First-principles data

Cd4SSeTe2 (P3m1) by PET-OMat-S (machine-learned potential) -> lowest zone-center optical phonon frequency (negative if imaginary) 25.01 cm⁻¹
hexagonal CaCuP (P6_3/mmc), +1.5% uniaxial strain along [0001] by PET-OMAD-S (machine-learned potential) -> lowest zone-center optical phonon frequency (negative if imaginary) 97.14 cm⁻¹
InAl2Sb3 (P3m1), at 4.5 GPa by MACE-MPA-0+D3(BJ) (machine-learned potential) -> lowest zone-center optical phonon frequency (negative if imaginary) 30.45 cm⁻¹
tetragonal Hf2GeSiO8 (P-4m2) by PET-OMat-S (machine-learned potential) -> lowest zone-center optical phonon frequency (negative if imaginary) -32.04 cm⁻¹
trigonal Hf3Zr2S10 (P-3m1) by PBE+D3(BJ) -> lowest zone-center optical phonon frequency (negative if imaginary) 16.09 cm⁻¹
MgZnSe2 (P-4m2) by DFT-PBEsol -> lowest zone-center optical phonon frequency (negative if imaginary) 68.97 cm⁻¹
tetragonal ScGaN2 (P4/mmm), at 6 GPa by DFT-PBE -> lowest zone-center optical phonon frequency (negative if imaginary) 114.7 cm⁻¹
ZrTe2 (P-3m1) by optB88-vdW -> lowest zone-center optical phonon frequency (negative if imaginary) 98.90 cm⁻¹
FeSi-type RuSi (P2_13), +3% biaxial strain in the (001) plane by PET-MAD-S 1.6 (machine-learned potential) -> lowest zone-center optical phonon frequency (negative if imaginary) 126.6 cm⁻¹
orthorhombic InAl3Sb4 (Pmm2), -1.5% biaxial strain in the (100) plane by DFT-PBE -> lowest zone-center optical phonon frequency (negative if imaginary) 44.44 cm⁻¹
MoWS4 (P-6m2), +1% biaxial strain in the (0001) plane, other dimensions held by PET-OMat-S+D3(BJ) (machine-learned potential) -> lowest zone-center optical phonon frequency (negative if imaginary) 25.01 cm⁻¹
RhPt (R-3m) by DFT-PBE -> lowest zone-center optical phonon frequency (negative if imaginary) 117.9 cm⁻¹
cubic Hg2O (Pn-3m) by MACE-MPA-0 (machine-learned potential) -> lowest zone-center optical phonon frequency (negative if imaginary) -276.7 cm⁻¹
orthorhombic ZrMo2NbN4 (Cmmm) by PET-MAD-S 1.6 (machine-learned potential) -> lowest zone-center optical phonon frequency (negative if imaginary) -345.5 cm⁻¹
rhombohedral InGaZnO4 (R3m) by PBEsol+D3(BJ) -> lowest zone-center optical phonon frequency (negative if imaginary) 86.17 cm⁻¹
Pb2CGe (Cm) by PET-MAD-S 1.6 (machine-learned potential) -> lowest zone-center optical phonon frequency (negative if imaginary) 24.79 cm⁻¹
tetragonal CrFe2Co (I4/mmm) by MACE-MPA-0 (machine-learned potential) -> lowest zone-center optical phonon frequency (negative if imaginary) 105.6 cm⁻¹
cubic BaTiO3 (Pm-3m), +2% biaxial strain in the (001) plane by rigid-ion Morse (force field) -> lowest zone-center optical phonon frequency (negative if imaginary) 185.5 cm⁻¹
rhombohedral SnGeC8 (R3m) by SevenNet-0 (machine-learned potential) -> lowest zone-center optical phonon frequency (negative if imaginary) 75.45 cm⁻¹
CdI2-type HfSe2, +1.5% biaxial strain in the (0001) plane, other dimensions held by SevenNet-0+D3(BJ) (machine-learned potential) -> lowest zone-center optical phonon frequency (negative if imaginary) 96.01 cm⁻¹
monoclinic HfSiN2O (P2_1) by DFT-PBE -> lowest zone-center optical phonon frequency (negative if imaginary) 110.0 cm⁻¹, average electronic part of the relative permittivity 3.968, zero-frequency electronic refractive index (directional average) 1.992
In3Ga3PSb5 (Cm) by PET-OMAD-S (machine-learned potential) -> lowest zone-center optical phonon frequency (negative if imaginary) 33.42 cm⁻¹
trigonal MgGeN2 (P3m1), +6.75% shear strain between [1-100] and [0001] by DFT-PBEsol -> lowest zone-center optical phonon frequency (negative if imaginary) 149.6 cm⁻¹
rhombohedral graphite (C) (R-3m), -2% biaxial strain in the (0001) plane by GFN1-xTB (tight binding) -> lowest zone-center optical phonon frequency (negative if imaginary) 734.6 cm⁻¹
tetragonal TiWO5 (I4mm) by PET-OMAD-S (machine-learned potential) -> lowest zone-center optical phonon frequency (negative if imaginary) -179.1 cm⁻¹
zinc-blende SiGe, +0.8% biaxial strain in the (110) plane by PET-MAD-S 1.6 (machine-learned potential) -> lowest zone-center optical phonon frequency (negative if imaginary) 404.0 cm⁻¹
PbSi3C4 (P3m1) by GFN1-xTB (tight binding) -> lowest zone-center optical phonon frequency (negative if imaginary) 91.45 cm⁻¹
trigonal Na2LiClBr2 (P3m1) by PET-MAD-S 1.6 (machine-learned potential) -> lowest zone-center optical phonon frequency (negative if imaginary) 63.16 cm⁻¹
tetragonal rutile SnO2, +3.6% shear strain between [001] and [100] by DFT-PBEsol -> lowest zone-center optical phonon frequency (negative if imaginary) 102.0 cm⁻¹
trigonal Al2NP (P3m1) by DFT (LDA) -> lowest zone-center optical phonon frequency (negative if imaginary) 146.7 cm⁻¹
trigonal Cu2MgSiO4 (P-3m1) by rigid-ion Morse (force field) -> lowest zone-center optical phonon frequency (negative if imaginary) -178.8 cm⁻¹
monoclinic KCrP2O7 (C2) by PET-OMat-S (machine-learned potential) -> lowest zone-center optical phonon frequency (negative if imaginary) 28.20 cm⁻¹